Calculated properties

Within GGA-PBEsol, Ta at the Σ9 (221)[1-10] symmetric tilt grain boundary in bcc Mo (one solute atom per 0.89 nm²) (remark: the same calculation in r2SCAN missed its lab check) is found to have an E$_{seg}$ at the most favorable segregation site, relative to a substitutional site in bulk Mo (negative if bound) of -0.35 eV.

Ag segregated to the coincidence interface between Mo(001) and TiN(001) (substituting on the most open Mo site, one solute atom per 0.79 nm², matched at 8:9 surface cells, rotated by 45°, TiN strained by -0.7% and -0.7%) was studied in r²SCAN (remark: not checked against measurements; an idealized interface, with no sites tried inside the TiN), where its segregation energy relative to a substitutional site in bulk Mo (negative = favorable segregation) equals -0.68 eV.